- Cu2ZnSiSe2Te2 [C2]: MACE-MPA-0 (machine-learned potential) ΔHf -0.3 eV atom⁻¹
- Nb₂Sn₃Pb [Fdd2]: PET-MAD-S 1.6 (machine-learned potential) ΔHf -0.1 eV atom⁻¹
- Sr₂LaIr₆Si₆ [Fmmm]: N12 (remark: doubtful: it includes the strain energy of another functional's geometry) ΔHf -1.0 eV atom⁻¹
- Ru₂PtNi [R3m]: SevenNet-0 (machine-learned potential) ΔHf 0.1 eV atom⁻¹
- FeRh₄Si₂ [R3̄m]: HSE06 hybrid DFT (remark: doubtful: it includes the strain energy of another functional's geometry) ΔHf -0.9 eV atom⁻¹
- Li2WO4-IV [C2/c]: r2SCAN meta-GGA ΔHf -2.4 eV atom⁻¹ [expt.: Li2WO4 (hexagonal, R-3): formation enthalpy -1603.7 kJ/mol (298 K)]
- YScTi2V2Ir4 [C222]: DFT (PBEsol) (remark: doubtful: it relaxed to a cell whose proportions differ from the given one's by over 8%) ΔHf -0.6 eV atom⁻¹
- Pt4Ni3PdGe4 [I-42m]: PET-OMat-S (machine-learned potential) ΔHf -0.4 eV atom⁻¹
- Y₅Ta₂O₁₂ [C2/m]: r2SCAN meta-GGA ΔHf -3.7 eV atom⁻¹
- CaMg₅As₄ [P3̄m1]: r2SCAN meta-GGA ΔHf -1.0 eV atom⁻¹
- MgCdZn₄S₂Se₄ [P1]: r2SCAN meta-GGA ΔHf -1.0 eV atom⁻¹
- GeS2 [P21/c]: DFT-LDA ΔHf -0.4 eV atom⁻¹ [expt.: GeS2 (phase not stated): formation enthalpy -125.4 kJ/mol (298 K)]